tetragonal Ti2Al5 (space group #139), neutral antisite Al on the Ti sublattice (AlTi), 35-atom cell by OFR2 -> DOS within ~0.4 eV of EF 0.645 states/eV per atom
orthorhombic VPd4Cu3 (space group #51) by GGA-PBEsol -> DOS within ~0.4 eV of EF 0.787 states/eV per atom
trigonal BaCaPt2Ga2 (space group #164), neutral antisite Ca on the Ga sublattice (CaGa), 24-atom cell by HSE03 -> DOS within ~0.4 eV of EF 0.522 states/eV per atom
hexagonal Zr6FeAl2 (space group #189), neutral antisite Al on the Zr sublattice (AlZr) (14-fold site), 27-atom cell by DFT-LDA -> DOS within ~0.4 eV of EF 1.004 states/eV per atom
rhombohedral discandium carbide (space group #166), neutral Sc vacancy (VSc), 36-atom cell by r2SCAN meta-GGA -> DOS within ~0.4 eV of EF 0.624 states/eV per atom
TlPdF3 (space group Pm-3m) by vdW-DF3-opt2 -> DOS within ~0.4 eV of EF 0.276 states/eV per atom
Fe5Pt3 (space group Cmmm), Cu substituting for Pt (next to 8 Fe and 4 Pt), 1 in 12 by GGA-PBEsol -> DOS within ~0.4 eV of EF 0.983 states/eV per atom, spin polarization near EF -32.64 %, net spin magnetization integrated over the cell 57.89 Bohr magnetons, maximum local spin moment 2.765 Bohr magnetons
monoclinic Fe3Ge2 (space group #12) by r2SCAN meta-GGA -> DOS within ~0.4 eV of EF 0.488 states/eV per atom, spin polarization near EF -12.30 %, maximum local spin moment 2.441 Bohr magnetons
cubic V6PtIn (space group #200), neutral antisite Pt on the In sublattice (Pt(In)), 32-atom cell by mBEEF -> DOS within ~0.4 eV of EF 1.149 states/eV per atom
trigonal La2Pd3NiGa2 (space group #156) by GGA-PBEsol -> DOS within ~0.4 eV of EF 0.583 states/eV per atom
rhombohedral Zr4InTe8 (space group #166), neutral N at an interstitial site (N(i)), 26-atom cell by r2SCAN+SOC -> DOS within ~0.4 eV of EF 0.334 states/eV per atom
monoclinic Ca4LaY3Ir4Zn4 (space group #5) by HSEsol+SOC -> DOS within ~0.4 eV of EF 0.516 states/eV per atom
rhombohedral Ti5W3C4 (space group #160) by r2SCAN meta-GGA -> DOS within ~0.4 eV of EF 0.647 states/eV per atom
Sr8Te3Se3 (space group C2/m) by vdW-DF-cx -> DOS within ~0.4 eV of EF 0.267 states/eV per atom
orthorhombic Ca2Pt3AlSi4 (space group #21), substitutional Ir on the Pt site (IrPt) (4-fold site), 1 in 9 by HSE03 -> DOS within ~0.4 eV of EF 0.327 states/eV per atom
cubic Ta4SiSe8 (space group #216), substitutional Sb on the Si site (SbSi), 1 in 4 by HISS -> DOS within ~0.4 eV of EF 0.429 states/eV per atom